Calculated properties

At the DFT (r2SCAN) level, YCo2Al10 (111) [Cmcm, orthorhombic] (terminated by Al over 2 Al) shows a WF of 4.04 eV.